Compound; Symmetry; Case; Functional; Remark; Result
single Ir adatom at an A-type step on Ir(111) with Ag in every other edge site; -; -; RPBE; "the same calculation in r2SCAN+rVV10 missed its lab check on barriers; the adatom is metastable, as it's lower once it enters or rearranges the surface; the added element's arrangement is assumed"; "terrace hopping barrier, upper terrace 0.591 eV; activation energy for adatom hopping along the foot of the step 1.174 eV; Ea for step descent by hopping (initial state at the upper step edge) 1.290 eV; additional step-edge barrier for hopping down, taken as descent saddle energy minus terrace saddle energy 0.527 eV; downhill exchange barrier at the step, from the upper edge 0.423 eV; ESB for descent by exchange (descent transition state relative to terrace transition state) -0.340 eV"
an isolated pair of neutral Si and Ga atoms; -; lowest electronic state found, head-on collision, by centre-of-mass energy; scalar-relativistic LDA; not checked against measurements; "distance of closest approach r0 at E = 1 eV 1.687 angstrom; distance of closest approach r0 at E = 3 eV 1.594 angstrom; distance of closest approach r0 at E = 10 eV 1.410 angstrom; distance of closest approach r0 at E = 30 eV 1.172 angstrom; distance of closest approach r0 at E = 100 eV 0.898 angstrom; distance of closest approach r0 at E = 300 eV 0.688 angstrom"
Cl-covered Si(110); -; reaction SiH2(g) + Cl* → SiH2Cl* (insertion in a surface bond) at a surface Si atom, 1.25 nm² cell; r2SCAN+rVV10; "not checked against measurements; includes the strain of a crowded layer"; "energy barrier measured from the adsorbed state 0.42 eV; reverse activation barrier Ea(rev) 2.70 eV"
monoclinic HfO2; P21/c; Mn on Hf's site, charge 0, spin 3/2, about C1 symmetry, nucleus: O with 1 Mn at 2.03 Å and 3 Hf at 2.16 to 2.27 Å, 2.03 Å from the atom with the most spin; DD-PBE0 on HSE06 geometries; -; "isotropic ¹⁷O HFCC 1.14 MHz; oxygen-17 anisotropic hyperfine constant b, defined by A∥ = a + 2b 2.13 MHz; quadrupolar coupling constant χ of oxygen-17 -3.61 MHz; N↑ − N↓ in the atom's Voronoi cell -0.021 electrons"
Cu; Fm-3m; cleavage through a sheet of Li on Cu sites in the (111) plane, 4.52 Li per nm² or 1 per 4 primitive cells of the plane, neutral cell, cut between atomic planes 2.06 Å apart; r2SCAN; -; "energy per unit area to pull the two half-crystals rigidly apart by 0.25 Å 0.243 J/m2; energy per unit area to pull the two half-crystals rigidly apart by 0.45 Å 0.626 J/m2; energy per unit area to pull the two half-crystals rigidly apart by 0.52 Å 0.770 J/m2; energy per unit area to pull the two half-crystals rigidly apart by 0.65 Å 1.035 J/m2; energy per unit area to pull the two half-crystals rigidly apart by 0.9 Å 1.500 J/m2; energy per unit area to pull the two half-crystals rigidly apart by 1.4 Å 2.177 J/m2"
bare Pnma-NiSi(010) (shortest cell edge along b); -; "surface Ni atom (bonded to 6 Si; 2.0 Å below the surface's top heavy atom; one of 4 alike)"; PBEsol ΔSCF on r2SCAN+rVV10 geometries; "its lab check passed, but had no case like this; the thin slab distorts; the surface is metastable, as it has a lower form; its calibration, in a metal, may not carry over"; Ni 2p3/2 core-electron binding energy (CEBE) from EF on a scale anchored to one measured line 853.50 eV
bare W(110); -; "Mo(CO)6 adsorbed on a full inhibitor layer of aniline (bound by aniline → C6H6N* + ½ H2; 2.0 per nm²), less one molecule per cell,, 1.48 nm² cell"; transition-state theory on optB88-vdW//r2SCAN+rVV10; "not checked against measurements; the adsorbed molecule has taken so much charge that it has all but reacted; with estimated vibrations"; "Arrhenius desorption activation energy of the intact molecule at 250 °C 4.61 eV; log10 of the rate coefficient for molecular desorption in s⁻¹ at 150 °C -35.5; log10 of the rate coefficient for molecular desorption in s⁻¹ at 250 °C -24.9; log10 of the rate coefficient for molecular desorption in s⁻¹ at 350 °C -17.8"
parallel bilayer of GaS on H-MoTe2 in AbA CaaC stacking; -; bottom-up stacking notation, uppercase anions, strained into a commensurate 1×1 cell; optB86b-vdW; "not checked against measurements; sensitive to the choice of valence shells"; "energy relative to AbA BccB stacking 12.29 meV per unit cell; interlayer separation measured between the facing planes of atoms 3.355 angstrom"
tetragonal (P42/nmc) ZrO2 with S on 3.12% of the anion sites; -; Zr32O62S2 supercell, zero stress; LDA; "not checked against measurements; the tetragonal cell is distorted, and is tetragonal only on average"; tr(ε∞)/3 5.76
NiAl; Pm-3m; free-standing 2.23 nm thick (110) film, 11 atomic layers, 300 K, current along [1-10]; r2SCAN; not checked against measurements; "ballistic Landauer conductance per width 25.7 G₀/nm; specific ballistic conductance Gb/A 0.894 ×10¹⁵ S/m²; ballistic conductance per area normalized to the bulk value 0.870; electrical conductivity normalized to the bulk value for the same constant relaxation time 0.758"
pair of bare Mo(110) and, as its reference, amorphous SiO2 with 4.1 OH/nm²; -; "initial uptake of trimethylindium after the inhibitor (dimethylamino)trimethylsilane (100 Pa; a layer with a one-molecule gap in each cell wherever it stays), precursor pressure at the surface 10 Pa"; transition-state theory on r2SCAN+rVV10 (no better than guessing on published processes); "this method missed its lab check on sticking probabilities; first steps on ideal surfaces, not a film's selectivity; one patch of a glass that a learned potential made; the slab has a lower form; this approach missed its lab check on selectivity; uptake on Mo(110) may be too high; uptake on SiO2 may be too high"; "log10 of the uptake rate ratio of Mo(110) to SiO2 at 150 °C 5.5; log10 of the uptake rate ratio of Mo(110) to SiO2 at 250 °C 5.6"
a-InGaZnO4 obtained at a quenching rate of 3 K ps⁻¹; -; "O atom (bonded to 2 In, 1 Ga and 1 Zn; 3.03 Å from the defect) at an O vacancy holding one H (charge -1; as H on metal; the missing O was bonded to 1 In, 1 Ga and 2 Zn; nearest metals Ga at 1.7 Å, Zn at 1.9 Å, In at 2.4 Å, Zn at 2.5 Å and Ga at 3.5 Å)"; r2SCAN; "not checked against measurements; a learned potential made the glass; it may ionize in a larger cell; metals trap two of the electrons, and in HSE06 such forms are almost never as stable as charge +1; without the cell's charged background, about 0.2 eV higher per unit of positive charge; with the core hole its sign may differ"; "O 1s BE shift (initial state only) vs. mean O BE of the defect-free film -0.08 eV; O 1s BE shift (initial state only, same atom, defective minus pristine) -0.39 eV"
the gas-phase reaction SbCl3(PH3) → SbCl3 + PH3; -; -; CCSD(T)//PBE0-D3(BJ); "not checked against measurements; a ligand is only loosely held"; bond dissociation enthalpy at 298 K 13.0 kJ mol⁻¹
gaseous SiF2Br; -; name: bromodifluorosilyl radical; ωB97X-D3(BJ); -; zero-point energy 0.187 eV
amorphous Al2O3 with 7.2 OH/nm²; -; reaction O-H* + Mo(NtBu)2(NMe2)2 → O-Mo(NtBu)2(NMe2)* + HNMe2 (Mo(NtBu)2(NMe2)2 = bis(tert-butylimido)bis(dimethylamido)molybdenum), cell footprint 2.22 nm², gas pressure set to 10 Pa; transition-state theory on optB88-vdW//r2SCAN+rVV10; "r2SCAN+rVV10 missed its lab check on sticking probabilities; includes a surface proton's move; no saddle was found; one patch of a glass that a learned potential made; the path is probably at a poor site; the slab has a lower form"; "log₁₀ of the net reaction rate per surface site (s⁻¹) at 150 °C, side reactions ignored 3.1; log₁₀ of the net reaction rate per surface site (s⁻¹) at 250 °C, side reactions ignored 2.6; log₁₀ of the net reaction rate per surface site (s⁻¹) at 350 °C, side reactions ignored 2.1; log₁₀ of the net reaction rate per surface site (s⁻¹) at 450 °C, side reactions ignored 1.8"
(101) face of α-cristobalite (SiO2) bearing 4.9 single silanols (≡Si–OH) per square nanometre; -; "reaction O-SiI3* + H → O-SiI2* + HI (ligand's removal by a hydrogen atom; following O-H* + SiI4 → O-SiI3* + HI; the grafted Si is bonded to one O of the surface), in-plane supercell area of 1.63 nm²"; r2SCAN+rVV10; -; "theoretical gap between the highest occupied and lowest unoccupied levels of the unreacted thin slab (surface states included) 4.09 eV; theoretical thin-slab Eg including surface states after reaction and desorption of any gaseous byproduct 1.93 eV"